Computed values

DFT (PBEsol) gives trigonal Mg2CdZn3Te6 in P3m1, No. 156 a formation energy from the elements of -0.52 eV per atom.
r2SCAN meta-GGA gives Ga4N2AsSb in P3m1 a calculated density of 5.930 g/cc, an average nearest-neighbor distance of 2.217 angstrom, a unit-cell edge length a of 3.269 angstrom, a cell parameter along the c axis of 15.24 angstrom and an average of the 4 shortest interatomic distances from the N site of 1.981 angstrom.